Simulation summary

## NbKRbF6 [P-31c, trigonal]
r2SCAN meta-GGA results
local magnetic moment on Nb: 0.48 μ_B

## ScTl3S3 [P21/m, monoclinic]
r²SCAN+rVV10 results
me*: 0.31 mₑ

## RuMg2Sc [P4mm, tetragonal]
r2SCAN meta-GGA results
optical dielectric constant (real part, 633 nm): 1.6
imaginary permittivity ε″ at 633 nm: 15

## C3H5N3O4S [P-1]
r²SCAN+rVV10 results
energy above the convex hull: 290 meV per atom
cohesive energy (E_coh): 4.43 eV per atom
ρ: 1.89 g/cm³

## Ag2CeK2Se4 [C2/m, monoclinic]
r²SCAN+rVV10 results
mh* along b: 0.44 mₑ
mh* (16° from a): 7.0 mₑ
mh at 16° to the (001) plane normal: 14 mₑ

## Y6AlTe2 [P-62m]
r²SCAN+rVV10 results
formation energy per atom: -0.8 eV per atom

## Y3Ru2Zn9 [Immm]
r2SCAN meta-GGA results
ħω_p (intraband, unscreened): 3.47 eV
smallest principal value of unscreened ħω_p: 2.41 eV
lowest plasmon frequency: 13.89 eV
plasmonic quality factor −ε1/ε2 at 633 nm: 0.55
absorptance averaged over the solar spectrum in the opaque limit: 35 %
luminous transmittance of a 10 nm thick film: 30 %

## Al12TaMg16 [I-43m, cubic]
r2SCAN meta-GGA results
intensity reflection coefficient at 450 nm: 79 %
intensity reflection coefficient at 550 nm: 80 %
intensity reflection coefficient at 633 nm: 78 %
intensity reflection coefficient at 650 nm: 78 %

## Rh5Sc2P2 [P4/mmm, tetragonal]
r2SCAN meta-GGA results
electric field gradient Vzz at P: 4.00 ×10²¹ V/m²
EFG asymmetry parameter η at the P site: 0.00

## Cu2SiS3 [Cmc21]
r2SCAN meta-GGA results
first-order pressure coefficient of the electronic gap: 7.7 meV/GPa
calculated band gap volume deformation potential: -0.68 eV
calculated volume deformation potential of the minimum direct band gap: -1.41 eV
modulus of hydrostatic compression: 88.2 GPa

## rubidium germanium bromide [Pna21, orthorhombic]
r²SCAN+rVV10 results
K/μ: 2.09
vl: 2.39 km s⁻¹
speed of sound (transverse waves): 1.29 km s⁻¹
average elastic wave velocity vm: 1.44 km s⁻¹
Debye temperature (ΘD): 133 K
κ_min: 0.26 W/mK

## CoFeO4B warwickite
r²SCAN+U shifted to the HSE06 gap results
calculated onset–gap separation (E_onset − E_gap): 0.61 eV
direct absorption edge (α = 10 μm⁻¹): 3.15 eV
linear absorption coefficient (direct transitions, 589 nm): 0.00 per μm
photovoltaic efficiency limit of a 0.5 μm film from direct optical transitions: 6.8 %

## Cs4HI2Br [P2/m, monoclinic]
r²SCAN+SOC results
r2SCAN-calculated gap including spin-orbit effects: 3.55 eV

## NaPtS2O8 [C2/m, monoclinic]
r2SCAN meta-GGA results
electron effective mass me* along the b direction: 1.9 mₑ
electron effective mass along a: 3.6 mₑ

## RbGaO2 [I-42d]
HSE06 hybrid DFT results
calculated lowest direct bandgap: 4.88 eV
calculated fundamental gap including spin–orbit effects: 4.84 eV

## Ru3MgLa2Sr2O12 [P1, triclinic]
r2SCAN meta-GGA results
fractional change in magnetic moment per fractional change in volume: 0.07
modulus of hydrostatic compression: 168 GPa

## Cu3Ni [P-6m2, hexagonal]
r2SCAN meta-GGA results
ħω_p (intraband, unscreened): 6.75 eV
smallest principal value of unscreened ħω_p: 6.05 eV
lowest plasmon frequency: 13.06 eV
plasmonic quality factor −ε1/ε2 at 633 nm: 0.72
absorptance averaged over the solar spectrum in the opaque limit: 28 %
luminous transmittance of a 10 nm thick film: 27 %

## Mg3Sr2Ba [P4/mmm, tetragonal]
r2SCAN meta-GGA results
optical dielectric constant (real part, 633 nm): -3.2
imaginary permittivity ε″ at 633 nm: 13

## OsAgCsCl6 [C2, monoclinic]
r²SCAN+rVV10 shifted to the HSE06 gap results
calculated onset–gap separation (E_onset − E_gap): 0.01 eV
direct absorption edge (α = 10 μm⁻¹): 2.33 eV
linear absorption coefficient (direct transitions, 589 nm): 1.2 per μm
photovoltaic efficiency limit of a 0.5 μm film from direct optical transitions: 20.6 %

## CoSc3 [Immm, orthorhombic]
r2SCAN meta-GGA results
N_3d(EF) of Sc in states/(eV·Sc atom): 0.88
N_3d(EF) of Co in states/(eV·Co atom): 0.22

## BaLaSb2Te6 [P21/c]
r²SCAN+rVV10 results
energy above the convex hull: 0.0 meV per atom
cohesive energy (E_coh): 3.70 eV per atom
ρ: 6.30 g/cm³
E_form (SOC): -0.988 eV per atom

## VMoTe4 [Cm]
r²SCAN+rVV10 results
N_3d(EF) of V in states/(eV·V atom): 0.52
N_4d(EF) of Mo in states/(eV·Mo atom): 0.48
N_5s(EF) of Te in states/(eV·Te atom): 0.010
N_5p(EF) of Te in states/(eV·Te atom): 0.20

## BaAt3 [P21/m]
r²SCAN+rVV10 results
volume per atom: 47 Å^3/atom

## La7SbAs5 [Cmcm, orthorhombic], 121Sb Mössbauer spectroscopy
r²SCAN+rVV10 results
isomer shift (IS) at the Sb site relative to InSb: 1.12 mm/s